Calculated properties

Task: estimate the r2SCAN result for K2HfF4BrCl (Cm, #8) (remark: doubtful: the cell and its end members may not have kept one structure).
Answer: formation energy referenced to the C2/m phases of K2HfF4Cl2 and K2HfF4Br2 1.434 meV/atom